The reaction O-[C3H9Si]* + WF6 → O-WF5* + [C3H9Si]F at a full inhibitor layer of (dimethylamino)trimethylsilane (bound by SiMe3(NMe2) + H* → SiC3H9* + C2H7N; 2.8 per nm²), less one molecule per cell, on amorphous SiO2 with 4.1 OH per nm² (1.45 nm² cell, gas at 10 Pa) was studied in transition-state theory on r2SCAN+rVV10 (remark: not checked against measurements; one patch of a glass that a learned potential made; the slab has a lower form; with estimated vibrations), where its base-10 logarithm of the per-site net rate in s⁻¹ at 250 °C, assuming no competing reactions equals -13.5, its base-10 logarithm of the per-site net rate in s⁻¹ at 400 °C, assuming no competing reactions equals -10.5 and its base-10 logarithm of the per-site net rate in s⁻¹ at 550 °C, assuming no competing reactions equals -8.6.